First-principles data

YCu2Sn2 (P4/nmm, #129) (r2SCAN-relaxed structure) was studied in DFT-HSE06, where its average Fermi velocity equals 8.86 ×10⁵ m/s.
TaCoSi (Pnma) (r2SCAN structure, axes b < a < c) was studied in DFT-r2SCAN, where its average Fermi velocity equals 2.43 ×10⁵ m/s.
La3Se4 (I-43d) (r2SCAN structure) was studied in LAK (remark: without dispersion, so weakly bound layers or chains may lie too far apart), where its average Fermi velocity equals 2.22 ×10⁵ m/s.
CsCl-type ScIr (r2SCAN-relaxed structure) was studied in DFT-r2SCAN, where its average Fermi velocity equals 7.68 ×10⁵ m/s.
Within DFT-HSE06, CaCoSi (P4/nmm) (r2SCAN structure) (remark: without dispersion, so weakly bound layers or chains may lie too far apart) is found to have an average Fermi velocity of 6.21 ×10⁵ m/s.
Within r²SCAN+SOC, SrAg2 (Imma, #74) (crystal structure from r²SCAN, cell edges a, b, c in order of increasing length) is found to have an average Fermi velocity of 7.81 ×10⁵ m/s.
CaPdSn (Pnma, #62) (r2SCAN-relaxed structure, b < a < c) was studied in DFT-r2SCAN, where its average Fermi velocity equals 6.21 ×10⁵ m/s.
LuNiSn4 (Cmmm, #65) (r2SCAN-optimized geometry with lattice parameters a < c < b) was studied in DFT-HSE06, where its average Fermi velocity equals 8.77 ×10⁵ m/s.